1. O atom in an interstitial position near the boundary between orthorhombic Hf0.5Zr0.5O2(100) and amorphous Al2O3, amorphous Al2O3 layer, 4.1 Å away from interface 1, bonded to 3 aluminum atom(s) when the charge is 0 and 3 when it is -2: r2SCAN (remark: one site in one model; shallow levels aren't counted; the defect moves or rebonds away from this site) stable charge with the Fermi level at the VBM of orthorhombic Hf0.5Zr0.5O2 0.00 e, stable charge with the Fermi level at the CBM of orthorhombic Hf0.5Zr0.5O2 -2 e